Calculated properties

When the reaction Si-O + HCl → Si-Cl + H-O of one molecule with one Si-O bond in borosilicate glass with four B to 15 Si (modelled as Si30B8O72) (at one 1.62 Å bond picked as typical, with the attacked Si bonded to 4 O, and the leaving O to 2 Si at an angle of 151° to the bond, before the molecule comes) is calculated with r2SCAN+rVV10 (remark: the glass is a bond-switching model), the Bader effective charge of the Si being attacked is 3.26 e and the leaving O Bader charge is -1.64 e.
When the reaction Si-O + H2S → Si-SH + H-O of one molecule with one Si-O bond in amorphous silicon oxyfluoride (SiOF) whose F atomic fraction is 7% (represented by Si$_{36}$F$_8$O$_{68}$) (single representative site in the absence of the molecule, bond length 1.61 Å, bond angle 168° at O, nearest neighbors 4 O for the attacked Si and 2 Si for the leaving O) is calculated with r2SCAN+rVV10 (remark: the glass is a bond-switching model), the Bader effective charge of the Si being attacked is 3.28 e and the leaving O Bader charge is -1.63 e.
When the reaction Si-CH3 + H2S → Si-SH + CH4 of one molecule with one Si-CH3 bond in methyl-terminated OSG (SiCOH) with Me/Si = 1.0 (Si$_{22}$C$_{22}$O$_{33}$H$_{66}$ cell) (transition-state structure for one Si–C bond (initially 1.84 Å) chosen for its low-lying TS, where the attacked Si has 3 O and 1 C neighbors and the leaving C has 3 H and 1 Si, at 111°, 111° and 112° to the bond) is calculated with r2SCAN+rVV10 (remark: the glass is a bond-switching model), the Bader effective charge of the Si being attacked is 3.12 e, the leaving C Bader charge is -0.53 e, the partial charge (Bader) on the molecule's S is -0.49 e and the q$_{Bader}$(transferred H) is 0.13 e.
We ran r2SCAN+rVV10 on the reaction Si-CH3 + CH3OH → Si-OCH3 + CH4 of one molecule with one Si-CH3 bond in organosilicate glass (SiCOH) with one methyl group to three Si (modelled as Si30C10O55H30) (at one 1.83 Å bond picked as typical, with the attacked Si bonded to O at 1.61, O at 1.63, O at 1.65 and C at 1.83 Å, and the leaving C to 3 H and 1 Si at angles of 110°, 111° and 112° to the bond, before the molecule comes) (remark: the glass is a bond-switching model) and found that its Bader effective charge of the Si being attacked is 3.14 e and its leaving C Bader charge is -0.79 e.
We ran r2SCAN+rVV10 on the reaction Si-C + HBr → Si-Br + H-C of one molecule with one Si-C bond in organosilicate glass (SiCOH) with CH2 as a quarter of its bridges (modelled as Si32C16O48H32) (at one 1.85 Å bond picked as typical, with the attacked Si bonded to 2 O and 2 C, and the leaving C to 2 H and 2 Si at angles of 110°, 110° and 111° to the bond, with the molecule beside it, before it reacts) (remark: the glass is a bond-switching model) and found that its Bader effective charge of the Si being attacked is 3.03 e, its leaving C Bader charge is -1.44 e, its partial charge (Bader) on the molecule's Br is -0.16 e and its q$_{Bader}$(transferred H) is 0.18 e.
We ran r2SCAN+rVV10 on the reaction Si-O + NH3 → Si-NH2 + H-O of one molecule with one Si-O bond in low-density a-SiO$_2$ (initial structure without the molecule, one site selected for a low TS, d(Si–O) = 1.63 Å, ∠Si–O–Si = 125°, neighbors: 4 O (attacked Si), 2 Si (leaving O)) (remark: the glass is a bond-switching model) and found that its Bader effective charge of the Si being attacked is 3.26 e and its leaving O Bader charge is -1.63 e.
We ran r2SCAN+rVV10 on the reaction Si-O + H2 → Si-H + H-O of one molecule with one Si-O bond in a-Hf$_2$Si$_2$O$_5$N$_2$ (at one 1.61 Å bond picked for a low transition state, with the attacked Si bonded to 3 O and 1 N, and the leaving O to 1 Si and 1 Hf at an angle of 97° to the bond, in the product) (remark: a learned potential made the glass; other bonds change too; the attacked bond doesn't fully break) and found that its Bader effective charge of the Si being attacked is 3.15 e, its leaving O Bader charge is -1.45 e, its Bader charge on the attacking H atom of the molecule is -0.62 e and its q$_{Bader}$(transferred H) is 0.64 e.
We ran r2SCAN+rVV10 on the reaction Si-O + HBr → Si-Br + H-O of one molecule with one Si-O bond in amorphous MgSiO3 (at one 1.64 Å bond picked for a low transition state, with the attacked Si bonded to 4 O, and the leaving O to 2 Si and 1 Mg at angles of 124° and 130° to the bond, at the transition state) (remark: a learned potential made the glass; other bonds change too) and found that its Bader effective charge of the Si being attacked is 3.15 e, its leaving O Bader charge is -1.55 e, its partial charge (Bader) on the molecule's Br is -0.65 e and its q$_{Bader}$(transferred H) is 0.61 e.